[PBE0-D3(BJ)] gaseous LaCp3(NHMe2): dipole moment = 4.09 D, energy of the highest-lying occupied molecular orbital = -5.66 eV, calculated HOMO–LUMO gap = 5.16 eV, zero-point vibrational correction = 908.1 kJ/mol, molar entropy under standard conditions of pressure, 298 K = 607 J/(mol K), harmonic ν̃ of the most intense IR band = 775 cm⁻¹
[ωB97M-V without VV10//ωB97X-D3(BJ)] gaseous Hf(SiH3)Cl3, name: trichloro(silyl)hafnium: dipole moment = 0.59 D
[PBE0-D3(BJ)] gaseous ZnCl2(NH3): dipole moment = 6.14 D, energy of the highest-lying occupied molecular orbital = -8.21 eV, calculated HOMO–LUMO gap = 6.95 eV, zero-point vibrational correction = 106.6 kJ/mol, molar entropy under standard conditions of pressure, 298 K = 369 J/(mol K), harmonic ν̃ of the most intense IR band = 1203 cm⁻¹
[PBE0-D3(BJ)] gaseous GeCl4(NHMe2): dipole moment = 6.31 D, energy of the highest-lying occupied molecular orbital = -8.30 eV, calculated HOMO–LUMO gap = 5.96 eV, zero-point vibrational correction = 268.1 kJ/mol, molar entropy under standard conditions of pressure, 298 K = 458 J/(mol K), harmonic ν̃ of the most intense IR band = 412 cm⁻¹